According to DD-PBE0, substitutional F at the O site in low-density amorphous InGaZnO$_{4}$ (ρ = 5.24 g/cm³) (E$_{F}$ at CBM, vs. ½F$_{2}$ and ½O$_{2}$, original O-site coordination: 1 Ga (1.82 Å) + 2 In (2.15, 2.19 Å)) (remark: a learned potential made the glass; not checked against measurements; one site in one model) has a formation energy in charge state +1 of -0.37 eV.
At the rev-vdW-DF2 level, the CHCHO adsorbate on Ru(10$\bar{1}$1) (remark: this method missed its lab check) shows an E$_{form}$ (ref. CH$_{4}$(g), H$_{2}$O(g), H$_{2}$(g)) of 1.41 eV.
According to RPBE//rev-vdW-DF2, Mo(cyclo[C(CHCH3)CHCHCHCHCH])(PhEt) adsorbed on Mo(110) precovered with 9.1 O per nm² (1.75 nm² cell, PhEt: ethylbenzene) (remark: the same calculation in rev-vdW-DF2 missed its lab check on clean surfaces) has a reaction energy of formation from solid molybdenum, gaseous CH$_{4}$ and gaseous H$_{2}$ of 19.63 eV.